DFT results

Calculations on monoclinic Rb2InSbTe4 [P2/m, #10] with r²SCAN (remark: doubtful) yield an ε_∞ (isotropic average) of 9.500 and a long-wavelength index of refraction (isotropic average) of 3.082.